Calculated properties

Formula & Case & Functional & Remark & Initial-state In 1s core-level shift (CLS) from the mean In binding energy in the defect-free film [eV] & Initial-state contribution to the In 1s binding energy shift, referenced to the same atom with no defect present [eV] \\
\hline
a-In–Ga–Zn–O with cation ratio In:Ga:Zn = 3:2:1 & In atom (with a share of the trapped electrons; neighbours O at 2.12, 2.24, 2.25, 2.34 and 2.36 Å; nearest metal In at 2.87 Å; 3.97 Å from the defect) at interstitial H (charge -1; as a hydroxyl; nearest metals Ga at 2.3 Å, Zn at 2.6 Å, In at 2.7 Å, Ga at 2.7 Å and Ga at 3.0 Å) & r2SCAN & not checked against measurements; a learned potential made the glass; it may ionize in a larger cell; metals trap two of the electrons, and in HSE06 such forms are almost never as stable as charge +1; without the cell's charged background, about 0.2 eV higher per unit of positive charge; with the core hole its sign may differ & 0.18 & -0.11 \\
amorphous indium-gallium oxide (2:1 In:Ga) & In atom (bonded to 5 O; 3.42 Å from the defect) at interstitial H (charge -1; as H on metal; nearest metals Ga at 1.6 Å, In at 2.5 Å, In at 2.8 Å, In at 3.0 Å and Ga at 3.2 Å) & r2SCAN & not checked against measurements; a learned potential made the glass; usually not the lowest form at this charge; without the cell's charged background, about 0.2 eV higher per unit of positive charge; with the core hole its sign may differ & 0.05 & 0.00 \\